First-principles data

With r2SCAN+rVV10, harmonic, we obtain for Hg2CdS3 (space group Cc) a lowest zone-centre optical mode frequency calculated with r2SCAN (negative if imaginary) of 19 1/cm, a highest q = 0 phonon frequency from the analytic part of the r2SCAN dynamical matrix of 296 1/cm, a lowest wavenumber of the cell-doubling phonons calculated with r2SCAN (negative if imaginary) of 18 1/cm, a r2SCAN imaginary soft-mode frequency (most negative value, 0 if none) of 0 1/cm, an upper limit of the r2SCAN phonon spectrum of 296 1/cm and a mean phonon wavenumber at the r²SCAN level of 157 1/cm. Calculations on rock-salt LaN (space group Fm-3m) with r2SCAN, harmonic yield a lowest zone-centre optical mode frequency calculated with r2SCAN (negative if imaginary) of -196 1/cm, a highest q = 0 phonon frequency from the analytic part of the r2SCAN dynamical matrix of -196 1/cm, a lowest wavenumber of the cell-doubling phonons calculated with r2SCAN (negative if imaginary) of -79 1/cm, a r2SCAN imaginary soft-mode frequency (most negative value, 0 if none) of -196 1/cm and an upper limit of the r2SCAN phonon spectrum of 511 1/cm. With r2SCAN, harmonic, we obtain for L12 CoNi3 a lowest zone-centre optical mode frequency calculated with r2SCAN (negative if imaginary) of 208 1/cm, a highest q = 0 phonon frequency from the analytic part of the r2SCAN dynamical matrix of 287 1/cm, a lowest wavenumber of the cell-doubling phonons calculated with r2SCAN (negative if imaginary) of 150 1/cm, a r2SCAN imaginary soft-mode frequency (most negative value, 0 if none) of 0 1/cm, an upper limit of the r2SCAN phonon spectrum of 297 1/cm and a mean phonon wavenumber at the r²SCAN level of 204 1/cm. With r2SCAN, harmonic, we obtain for DyThNi4 (space group Pmmm, orthorhombic) a lowest zone-centre optical mode frequency calculated with r2SCAN (negative if imaginary) of 64 1/cm, a highest q = 0 phonon frequency from the analytic part of the r2SCAN dynamical matrix of 261 1/cm, a lowest wavenumber of the cell-doubling phonons calculated with r2SCAN (negative if imaginary) of 20 1/cm, a r2SCAN imaginary soft-mode frequency (most negative value, 0 if none) of 0 1/cm, an upper limit of the r2SCAN phonon spectrum of 274 1/cm and a mean phonon wavenumber at the r²SCAN level of 129 1/cm. Calculations on Sc5Ti3N8 (space group R-3m) with r2SCAN, harmonic yield a lowest zone-centre optical mode frequency calculated with r2SCAN (negative if imaginary) of 196 1/cm, a highest q = 0 phonon frequency from the analytic part of the r2SCAN dynamical matrix of 686 1/cm, a lowest wavenumber of the cell-doubling phonons calculated with r2SCAN (negative if imaginary) of 157 1/cm, a r2SCAN imaginary soft-mode frequency (most negative value, 0 if none) of 0 1/cm, an upper limit of the r2SCAN phonon spectrum of 686 1/cm and a mean phonon wavenumber at the r²SCAN level of 393 1/cm. Calculations on Ba5Bi2O2 (space group P4/mmm, tetragonal) with r2SCAN+rVV10, harmonic yield a lowest zone-centre optical mode frequency calculated with r2SCAN (negative if imaginary) of 40 1/cm, a highest q = 0 phonon frequency from the analytic part of the r2SCAN dynamical matrix of 356 1/cm, a lowest wavenumber of the cell-doubling phonons calculated with r2SCAN (negative if imaginary) of 15 1/cm, a r2SCAN imaginary soft-mode frequency (most negative value, 0 if none) of 0 1/cm, an upper limit of the r2SCAN phonon spectrum of 356 1/cm and a mean phonon wavenumber at the r²SCAN level of 112 1/cm. Calculations on TaSe5 (space group Cmcm) with r2SCAN+rVV10, harmonic yield a lowest zone-centre optical mode frequency calculated with r2SCAN (negative if imaginary) of 21 1/cm, a highest q = 0 phonon frequency from the analytic part of the r2SCAN dynamical matrix of 313 1/cm, a lowest wavenumber of the cell-doubling phonons calculated with r2SCAN (negative if imaginary) of -81 1/cm, a r2SCAN imaginary soft-mode frequency (most negative value, 0 if none) of -81 1/cm and an upper limit of the r2SCAN phonon spectrum of 313 1/cm. With r2SCAN+rVV10, harmonic, we obtain for V3Te (space group Pm-3n, cubic) a lowest zone-centre optical mode frequency calculated with r2SCAN (negative if imaginary) of 121 1/cm, a highest q = 0 phonon frequency from the analytic part of the r2SCAN dynamical matrix of 290 1/cm, a lowest wavenumber of the cell-doubling phonons calculated with r2SCAN (negative if imaginary) of 85 1/cm, a r2SCAN imaginary soft-mode frequency (most negative value, 0 if none) of 0 1/cm, an upper limit of the r2SCAN phonon spectrum of 299 1/cm and a mean phonon wavenumber at the r²SCAN level of 224 1/cm.